| Crystal | Space group | Method | R at λ = 450 nm [%] | R at λ = 550 nm [%] | R at λ = 633 nm [%] | R at λ = 650 nm [%] |
|---|---|---|---|---|---|---|
| Pt4Cu3Ga | I4/mmm | r2SCAN meta-GGA | 54 | 57 | 57 | 58 |
| Hf2Pd9Te | P4/mmm | r2SCAN meta-GGA | 58 | 55 | 53 | 52 |